Simulation summary

We ran HISS on an Al atom occupying a Zn lattice site (AlZn) (12-fold site) in Hf3Zn3N [Fd-3m] (1-in-12 replacement) and found that its density of states within about 0.4 eV of the Fermi level is 0.454 states/eV per atom.
We ran SOGGA11 on Hf2TiCu4Si4 [Immm] and found that its density of states within about 0.4 eV of the Fermi level is 0.444 states/eV per atom.
When a P atom occupying a S lattice site (PS) in La6SbTe3S2 [C2/m] (1-in-6 replacement) is calculated with HSE, the density of states within about 0.4 eV of the Fermi level is 0.396 states/eV per atom.
We ran r²SCAN on a neutral Ga-site vacancy (VGa) (4-fold site) in Ba5Ga5Si [P-6m2] (simulation box of 33 atoms) and found that its density of states within about 0.4 eV of the Fermi level is 0.355 states/eV per atom.
When a Sn atom occupying a Po lattice site (SnPo) in La4PoTe3 [Pm-3m] (1-in-4 replacement) is calculated with optB88-vdW, the density of states within about 0.4 eV of the Fermi level is 0.756 states/eV per atom.
We ran r2SCAN+SOC on Ta3Nb13 [Amm2] and found that its density of states within about 0.4 eV of the Fermi level is 1.355 states/eV per atom.
When Bi substituting for Sn in Au7Ag3Sn2 [P2/m] (1 in 4) is calculated with DFT-LDA, the density of states within about 0.4 eV of the Fermi level is 0.360 states/eV per atom.
When a free-standing 2D crystal of ordered GeS1.5Te0.5 is calculated with TASK, the density of states within about 0.4 eV of the Fermi level is 0.174 states/eV per atom.
When As substituting for Ge in Sr2Au4Al3Ge [P-4m2] (1 in 4) is calculated with r2SCAN-L, the density of states within about 0.4 eV of the Fermi level is 0.428 states/eV per atom.
When Lu2AuCu [Pmc2_1] is calculated with r²SCAN, the density of states within about 0.4 eV of the Fermi level is 0.656 states/eV per atom, the shear modulus (Hill average) is 29.10 GPa, the Young's modulus (Hill average) is 78.92 GPa, the Poisson's ratio (Hill average) is 0.356, the longitudinal speed of sound in a polycrystal is 3.299 km/s and the transverse speed of sound in a polycrystal is 1.559 km/s.
When a neutral H interstitial in Hf4Nb2Al3C3 [C2/c] (24-atom cell) is calculated with optB88-vdW, the density of states within about 0.4 eV of the Fermi level is 0.314 states/eV per atom.
We ran r²SCAN on a Zn atom occupying a Sc lattice site (ZnSc) in AlB2-type ScB2 (1-in-8 replacement) and found that its density of states within about 0.4 eV of the Fermi level is 0.247 states/eV per atom.
We ran rVV10 on a Pb atom occupying a Sn lattice site (PbSn) in SnZrNb2S8 [P3m1] (1-in-4 replacement) and found that its density of states within about 0.4 eV of the Fermi level is 0.387 states/eV per atom.
We ran HSE on a neutral Mo vacancy in WMoCrC3 [P3m1] (24-atom cell) (remark: doubtful: the average over energy may be far from the value at the Fermi level itself, and can even change the other way) and found that its density of states within about 0.4 eV of the Fermi level is 0.196 states/eV per atom.
When MgMoFe4 [F-43m] is calculated with GGA-PBEsol (remark: doubtful), the density of states within about 0.4 eV of the Fermi level is 0.996 states/eV per atom, the spin polarisation near the Fermi level is -6.94 % and the largest spin moment on one atom is 1.611 μB.
When a Zn atom occupying a Cu lattice site (ZnCu) in RbCu4Se3 [P4/mmm] (1-in-16 replacement) is calculated with HSE, the density of states within about 0.4 eV of the Fermi level is 0.301 states/eV per atom.